Calculated properties

optB88-vdW//rev-vdW-DF2 gives the elementary step CH<sub>3</sub>C(O)O* + O* → CH<sub>2</sub>C(O)O* + OH* on Mo(111) (remark: the same calculation in rev-vdW-DF2 missed its lab check) an activation barrier from the separately adsorbed reactants of 0.66 eV.

optB88-vdW//rev-vdW-DF2 gives the reaction CH3NC* + O* → CH2NC* + OH* on Ru(0001) (remark: the same calculation in rev-vdW-DF2 missed its lab check) an activation barrier from the separately adsorbed reactants of 1.38 eV.